Compound  Case  Functional  Remark  lg θ<sub>eq</sub> for molecular adsorption at 250 °C, with no reactions considered
bare Cu(111)  RuO4 adsorbed on a full inhibitor layer of thiophene (bound by thiophene → C4H3S* + ½ H2; 4.7 per nm²), less one molecule per cell,, 1.48 nm² cell, gas at 10 Pa  transition-state theory on r2SCAN+rVV10  not checked against measurements; with estimated vibrations  0.0